Calculated properties

compound; symmetry; case; method; K–Te nearest-neighbour bond length for charge +1 [Å]
trigonal Te; P3121; interstitial K; HSE06; 3.11